Crystal; Space group; Functional; Remark; Mixing energy relative to ScSi and ScGe in the Cmcm structure [meV atom⁻¹]
monoclinic ordered ScSi₀.₅Ge₀.₅; Pm; mBEEF; doubtful: it includes the strain energy of another functional's geometry; 14.30